Q: What does PBEsol give for TiAlB4 (space group P6/mmm, hexagonal) (1 + 1 superlattice)?
A: The bulk modulus B_0 is 222 GPa.

Task: estimate the HSE06 result for TaWGeSi3 (space group P4mm).
Answer: bulk modulus B_0 207 GPa

Task: estimate the PET-OMat-S (machine-learned potential) result for MgTiNi2 (space group Fm-3m).
Answer: bulk modulus B_0 125 GPa

Q: What does LDA give for CsPbBiCl6 (space group P312) (remark: doubtful: it relaxed to a cell whose proportions differ from the given one's by over 8%)?
A: The bulk modulus B_0 is 12 GPa.

Q: What does HSE06 give for calcium disulfide (CaS2) (space group C2/c, monoclinic)?
A: The bulk modulus B_0 is 48 GPa.

Q: What does PBEsol give for ordered Cs1.5Rb0.5S (space group P-4m2, tetragonal)?
A: The bulk modulus B_0 is 16 GPa.

Q: What does PBEsol give for ZrScRh10 (space group C2/m, monoclinic)?
A: The bulk modulus B_0 is 242 GPa.

Q: What does GAM give for cubic CsVF3?
A: The bulk modulus B_0 is 64 GPa.